Computed values

| compound | symmetry | system | theory | remark | result |
|---|---|---|---|---|---|
| zinc-blende Si0.5Ge0.5 | - | B substitutional on Ge paired with F at an interstitial site, an ordered alloy, charge -1, spin 1/2, about Cs symmetry, nucleus: Si with 4 Ge at 2.39 to 2.40 Å, 5.51 Å from the atom with the most spin | HSE06 | this charge is never the stable one; probably depends on the cell's size | spin density integrated over the atom's Voronoi cell 0.032 electrons; s-projected spin magnetization within the atom's PAW sphere 0.005 electrons; p-orbital spin population in the atom's PAW sphere 0.011 electrons |
| wurtzite aluminium nitride | - | O substitutional on N paired with a Sc substitutional on Al, charge 0, spin 1/2, about C1 symmetry, nucleus: N with 4 Al at 1.87 to 1.90 Å, 3.57 Å from the atom with the most spin | r²SCAN on HSE06 geometries | - | spin density integrated over the atom's Voronoi cell 0.061 electrons |
| rutile tin(IV) oxide | - | Ag substitutional on Sn, charge -1, spin 1, about D2h symmetry, nucleus: Sn with 6 O at 2.02 to 2.08 Å, 3.19 Å from the atom with the most spin, mean of 2 alike | PBEsol on HSE06 geometries | - | spin density integrated over the atom's Voronoi cell 0.001 electrons |
| baddeleyite-type hafnium(IV) oxide | - | W substitutional on Hf paired with an O-site vacancy, charge -1, spin 3/2, on the O site with 3 Hf at a mean 2.08 Å, about C1 symmetry, nucleus: W with 5 O at 2.02 to 2.68 Å, part of the defect and with the most spin | PBEsol on HSE06 geometries | - | spin density integrated over the atom's Voronoi cell 1.955 electrons |
| zinc-blende GaAs | F-43m | interstitial Fe, charge +2, spin 2, about C3v symmetry, nucleus: Ga with 4 As at 2.43 to 2.52 Å and 1 Fe at 3.00 Å, 3.0 Å from the atom with the most spin, mean of 3 alike | DD-PBE0 on HSE06 geometries | - | spin density integrated over the atom's Voronoi cell -0.001 electrons |
| monoclinic ZrO2 | P21/c | Ti on Zr's site, charge -1, spin 1/2, about C1 symmetry, nucleus: Zr with 7 O at 2.08 to 2.27 Å, 3.45 Å from the atom with the most spin | PBEsol on HSE06 geometries | - | spin density integrated over the atom's Voronoi cell 0.011 electrons |
| cubic yttrium sesquioxide | - | N substitutional on O paired with a N substitutional on O, charge +2, spin 1, about C2 symmetry, nucleus: Y with 4 O at 2.18 to 2.21 Å and 2 N at 2.36 Å, 2.36 Å from the atom with the most spin | PBEsol on HSE06 geometries | - | spin density integrated over the atom's Voronoi cell 0.081 electrons |
| ordered Hf0.5Zr0.5O2 | Pc | F substitutional on O paired with a Ti substitutional on Hf, polar orthorhombic phase, Hf and Zr in alternate (001) planes, charge 0, spin 1/2, on the O site with 2 Hf and 1 Zr at a mean 2.11 Å, about C1 symmetry, nucleus: Hf with 7 O at 2.02 to 2.29 Å, 3.72 Å from the atom with the most spin | r²SCAN on HSE06 geometries | - | spin density integrated over the atom's Voronoi cell 0.003 electrons |